{"compound": "LaInF6", "space_group": "Fm-3m", "system": "oxygen on the fluorine site, 1/24 substitution", "method": "DFT (r2SCAN)", "substitution energy [eV]": 4.42}
{"compound": "MgPd5Zn2", "space_group": "I4/mmm", "system": "(100) surface, 10.2 Å film", "method": "r2SCAN+D3(BJ)+SOC", "work function [eV]": 4.49}
{"compound": "NiAgCu4(11-20) surface", "space_group": "P-3m1", "system": "7.8 Å thick layer", "method": "MACE-MPA-0 (machine-learned potential)", "surface energy [J/m²]": 1.27}
{"compound": "LiMgH3", "space_group": "R-3", "system": "Cd substituting for Li, 1 in 8", "method": "DFT (r2SCAN)", "substitution energy [eV]": 3.30}
{"compound": "Mo2Rh2Pt5(100) surface", "space_group": "C2/m", "system": "16.5 Å thick layer", "method": "r2SCAN+SOC", "density of states within about 0.2 eV of the Fermi level [states/eV per atom]": 0.884}
{"compound": "Sc5Al3", "space_group": "P4/mmm", "method": "PET-OMAD-S (machine-learned potential)", "volume [Å³ per atom]": 20.2}
{"compound": "La5P4S", "space_group": "I4/mmm", "method": "DFT-PBEsol", "density of states within about 0.2 eV of the Fermi level [states/eV per atom]": 0.215, "shear modulus (Hill average) [GPa]": 46.79, "Young's modulus (Hill average) [GPa]": 117.7, "elastic constant C11 [GPa]": 139.8, "elastic constant C12 [GPa]": 75.45, "elastic constant C13 [GPa]": 27.10}
{"compound": "IrCo6", "space_group": "P-6m2", "method": "DFT-PBEsol", "lattice constant a [Å]": 2.540, "lattice constant c [Å]": 27.92}